Formula  Symmetry  Functional  Result
Tl(NH3)2Br  C2/c, monoclinic  r2SCAN+rVV10  hole effective mass along [010] 1.9 m₀; hole eff. mass (5° from c) 4.7 m₀; effective mass of holes at 5° to the bc-plane normal 15 m₀
C7H12ClNO6  P-1, triclinic  r2SCAN+rVV10  electron effective mass at 12° from the normal to the ac plane 2.5 m₀; electron effective mass in a direction tilted 9 degrees from the a axis 3.2 m₀
Sr2NiGa2  C2/m, monoclinic  r2SCAN  ħω_p (intraband, unscreened) 3.02 eV; lowest principal unscreened plasma frequency 1.83 eV; energy of the lowest plasmon mode 11.43 eV; −ε′/ε″ (633 nm) 0.45; fraction of incident sunlight absorbed by an opaque specimen 41 %; luminous transmittance of a 10 nm thick film 38 %
RaScAtO6  P312, trigonal  HSE06  computed band-gap energy 2.61 eV